According to DFT-PBE, the neutral O self-interstitial (O_i) in NiO in R-3m (periodic cell with 28 atoms) (remark: doubtful) has a net spin moment of the cell of 0.001 μB. At the DFT-PBE level, N on the C site (N_C) (next to 1 Al and 3 V) in AlVC2 in P63mc (6.25% N substitution) (remark: doubtful) shows a net spin moment of the cell of 0.250 μB and a largest spin moment on one atom of 0.070 μB. At the vdW-DF-cx level, a neutral Al-on-Si antisite defect (Al_Si) (site 1 of 2) in kyanite (Al2SiO5) in P-1 (periodic cell with 32 atoms) shows a net spin moment of the cell of 0.998 μB and a largest spin moment on one atom of 0.255 μB. According to DFT-PBE, Cu on the Cd site (Cu_Cd) in MgCdZnO3 in Imm2 (1 of 5 replaced) has a net spin moment of the cell of 1 μB and a largest spin moment on one atom of 0.565 μB. According to DFT (r2SCAN), Pb on the Al site (Pb_Al) in ScAlO3 in R3c (25% Pb substitution) has a net spin moment of the cell of 1 μB and a largest spin moment on one atom of 0.248 μB. At the revTPSS level, H on the O site (H_O) (next to 1 Ti) in macedonite (PbTiO3) (16.7% H substitution) (remark: doubtful: the moment doesn't fit the electron count, so bands are partly filled on this k-mesh) shows a net spin moment of the cell of 0.749 μB and a largest spin moment on one atom of 0.352 μB. According to DFT (LDA), a neutral missing Cd atom (V_Cd) (site 3 of 3) in ordered Cd0.6Hg0.4S in R3m (periodic cell with 30 atoms) (remark: doubtful) has a net spin moment of the cell of 0.342 μB and a largest spin moment on one atom of 0.082 μB. At the DFT-PBE level, Mg substituting for Al in GaAlN2 in R3m (1 in 7) (remark: doubtful: the moment doesn't fit the electron count, so bands are partly filled on this k-mesh) shows a net spin moment of the cell of 0.766 μB and a largest spin moment on one atom of 0.048 μB. At the DFT-PBEsol level, Al substituting for Ge (site 2 of 3) in SnGe3Si2N8 in Pm (1 in 6) (remark: doubtful: the moment doesn't fit the electron count, so bands are partly filled on this k-mesh) shows a net spin moment of the cell of 0.601 μB and a largest spin moment on one atom of 0.106 μB. At the DFT-PBEsol level, Au on the Pb site (Au_Pb) in orthorhombic PbCl2 (1 of 8 replaced) shows a net spin moment of the cell of 0.999 μB and a largest spin moment on one atom of 0.406 μB. At the DFT-PBE level, a neutral missing Nb atom (V_Nb) in 2H-LiNbS2 in P63/mmc (periodic cell with 32 atoms) (remark: doubtful) shows a net spin moment of the cell of 0.002 μB and a largest spin moment on one atom of 0.000 μB. At the DFT (LDA) level, Ga substituting for Zn (site 4 of 5) in Zn5S3Se2 in R3m (6.67% Ga) (remark: doubtful: the moment doesn't fit the electron count, so bands are partly filled on this k-mesh) shows a net spin moment of the cell of 0.875 μB and a largest spin moment on one atom of 0.245 μB. According to DFT-PBEsol, a neutral missing Cl atom (V_Cl) (next to 8 Cl, 2 Lu and 1 Y) in YLuCl6 in P-6 (periodic cell with 24 atoms) (remark: doubtful: it relaxed to a cell whose proportions differ from the given one's by over 8%) has a net spin moment of the cell of 1 μB and a largest spin moment on one atom of 0.170 μB. According to DFT-PBEsol, B on the C site (B_C) in Si2CO6 in C2 (25% B substitution) has a net spin moment of the cell of 0.976 μB and a largest spin moment on one atom of 0.146 μB. According to DFT (r2SCAN), a neutral F interstitial in alpha-BiB3O6 in C2 (30-atom cell) (remark: doubtful: the moment doesn't fit the electron count, so bands are partly filled on this k-mesh) has a net spin moment of the cell of 0.602 μB and a largest spin moment on one atom of 0.217 μB. At the PBE+D3(BJ) level, N on the O site (N_O) in low quartz (SiO2) (16.7% N substitution) shows a net spin moment of the cell of 1 μB and a largest spin moment on one atom of 0.545 μB.